HfO2/SiO2/strained-Si0.75Ge0.25(001) stack (Si in-plane lattice parameter), O atom (bonded to 3 Hf at 1.97 to 2.27 Å; 3.6 Å into the amorphous HfO2 from the SiO2/HfO2 interface nearest the channel's lower face) in a stack by r2SCAN ΔSCF on HSE06 geometries (remark: atoms' shifts narrowly missed their lab check; one small model of the interface; the alloy is an ordered stand-in; a final state kept from drawing electrons into an empty level; includes this model's interface dipole) -> ΔBE(O 1s) vs. the interior mean of the a-SiO2 on the channel's top surface -1.37 eV
Ge-I, (O_i–Si_Ge) defect complex, at the measured lattice, charge 0, atom: O with 1 Si at 1.61 Å and 1 Ge at 1.79 Å, part of the defect by PBEsol ΔSCF on r2SCAN geometries (remark: such values missed their lab check; one k-point can split like atoms by about 0.3 eV) -> O 1s BE shift referenced to the O_i defect with charge 0 0.57 eV
single-layer MoS2 with an amorphous HfO2 overlayer, O atom (bonded to 3 Hf at 1.96 to 2.19 Å; 2.3 Å from the defect's centre; 1.7 Å into the amorphous HfO2 from the interface) at an O vacancy (charge +2; 2.1 Å into the amorphous HfO2 from the interface) in a stack by r2SCAN ΔSCF on HSE06+D3(BJ) geometries (remark: atoms' shifts narrowly missed their lab check; one small model of the interface) -> O 1s CLS vs. mean BE inside defect-free a-HfO2 0.97 eV
glassy In2O3, O atom (neighbours In at 2.14 Å (which has 5 O), In at 2.16 Å (5 O), In at 2.18 Å (6 O), In at 2.24 Å (5 O)), melt-quench model no. 1, without defects by HSE06 ΔSCF on r2SCAN geometries (remark: not checked against measurements; a learned potential made the glass) -> O 1s core-level binding energy shift relative to the O average in the defect-free film 0.35 eV
underdense amorphous InGaZnO4 of density 4.75 g/cm³, O atom (neighbours Ga at 1.82 Å (which has 4 O), Zn at 1.95 Å (4 O), In at 2.02 Å (6 O), In at 2.61 Å (6 O); 3.82 Å from the defect) at an O vacancy (charge +2; the missing O was bonded to 1 In, 1 Ga and 1 Zn; nearest metals Zn at 2.3 Å, In at 3.3 Å, Ga at 3.3 Å and In at 3.6 Å) by HSE06 ΔSCF on r2SCAN geometries (remark: not checked against measurements; a learned potential made the glass; without the cell's charged background, about 0.2 eV higher per unit of positive charge) -> O 1s core-level binding energy shift relative to the O average in the defect-free film 0.10 eV
amorphous 2:1:2 indium-gallium-zinc oxide, O atom (neighbours Ga at 1.93 Å (which has 4 O), Zn at 1.98 Å (4 O), Zn at 1.99 Å (5 O), In at 2.17 Å (6 O); 2.52 Å from the defect) at an O vacancy (charge 0; the missing O was bonded to 1 In, 1 Ga and 2 Zn; nearest metals Zn at 1.5 Å, Ga at 1.7 Å, In at 1.9 Å, Zn at 2.6 Å and Zn at 3.6 Å) by HSE06 ΔSCF on r2SCAN geometries (remark: not checked against measurements; a learned potential made the glass) -> O 1s core-level binding energy shift relative to the O average in the defect-free film 0.16 eV
HfO2/GaAs(001) stack (Ga-terminated substrate), O atom (bonded to 3 Hf at 2.04 to 2.12 Å; 5.9 Å into the amorphous HfO2 from the interface) in a stack by r2SCAN ΔSCF on HSE06 geometries (remark: atoms' shifts narrowly missed their lab check; one small model of the interface) -> oxygen 1s binding energy minus its average over the interior of the amorphous HfO2 layer -0.37 eV
amorphous Al2O3 with 7.2 OH per nm², O atom (bonded to C and Hf, and to Al of the surface; O-C 1.42 Å, O-Hf 2.33 Å, O-surface Al 1.85 Å) of intact adsorbed Hf(OMe)4, coverage 0.90 per nm² by r2SCAN ΔSCF on r2SCAN+rVV10 geometries (remark: not checked against measurements; one small patch, and a learned potential made the glass; the surface is metastable, as it has a lower form; partly dissociated, with a bond stretched by over 18%; a bond of the surface opens) -> binding-energy shift ΔE_b of the O 1s photoemission peak, with O attached to C and Hf in gaseous hafnium(IV) methoxide as the reference -0.32 eV, initial-state part of the O 1s shift (relative to O bonded to C and Hf in gaseous Hf(OMe)4) 0.33 eV, final-state (screening) part of the O 1s shift (relative to O bonded to C and Hf in gaseous Hf(OMe)4) -0.65 eV
hydroxylated (-111) face of monoclinic-phase HfO2 bearing 2.3 terminal and 2.3 bridging OH groups per square nanometer, O atom (in C3H9HfO3; bonded to C and Hf, and to Hf of the surface; one of 2 alike) of the adsorbed product of the step O-H* + Hf(OMe)4 → O-Hf(OMe)3* + MeOH, adsorbed at an areal density of 0.76/nm² by PBEsol ΔSCF on r2SCAN+rVV10 geometries (remark: not checked against measurements; the product may have lower forms) -> binding-energy shift ΔE_b of the O 1s photoemission peak, with O attached to C and Hf in gaseous hafnium(IV) methoxide as the reference 0.01 eV
amorphous oxide of In and Ga in the atomic ratio 1:1, O atom (neighbours Ga at 1.86 Å (which has 5 O), In at 2.08 Å (5 O), In at 2.13 Å (6 O), In at 2.48 Å (6 O); 2.78 Å from the defect) at an O vacancy holding two H (charge 0; as two H on metals; the missing O was bonded to 1 In and 2 Ga; nearest metals Ga at 1.8 Å, In at 2.1 Å, Ga at 2.9 Å, Ga at 3.0 Å and Ga at 3.3 Å) by HSE06 ΔSCF on r2SCAN geometries (remark: not checked against measurements; a learned potential made the glass; includes a lasting rearrangement of the glass) -> O 1s core-level binding energy shift relative to the O average in the defect-free film -0.36 eV
Al2O3/InAs(001) stack (In-terminated substrate), O atom (bonded to 3 Al at 1.81 to 1.92 Å; 5.3 Å into the amorphous Al2O3 from the interface) in a stack by r2SCAN ΔSCF on HSE06 geometries (remark: atoms' shifts narrowly missed their lab check; one small model of the interface) -> oxygen 1s binding energy minus its average over the interior of the amorphous Al2O3 layer 0.00 eV
silicon (100) surface in the 2×1 reconstruction with one hydrogen atom bonded to each dimer atom, O atom (in C13H17HfO; bonded to C and Hf) of the adsorbed product of the step Si-H* + Hf(MeCp)2Me(OMe) → Si-Hf(MeCp)2(OMe)* + CH4, adsorbed at an areal density of 0.85/nm² by r2SCAN ΔSCF on r2SCAN+rVV10 geometries (remark: not checked against measurements; the product may have lower forms) -> core-level O 1s binding-energy shift (relative to O bonded to C and Hf in gaseous Hf(MeCp)2Me(OMe)) -0.23 eV, initial-state part of the O 1s shift (relative to O bonded to C and Hf in gaseous Hf(MeCp)2Me(OMe)) 1.15 eV, final-state (screening) part of the O 1s shift (relative to O bonded to C and Hf in gaseous Hf(MeCp)2Me(OMe)) -1.38 eV